r2SCAN+rVV10 with HSE06 band edges predicts that Ca_Mg in Ca2MgAs2 [Cmc21, no. 36] (optimal growth conditions for forming the defect) has a formation energy at the VBM for charge state 0 of 0.71 eV and a formation energy at the VBM for charge state -1 of 3.10 eV.